Calculated properties

Compound, Space group, Method, Saturation magnetization [T], Absolute DOS spin polarization at EF [%]
LaFe₂Si₂, #139, DFT-r2SCAN, 0.00, 0.0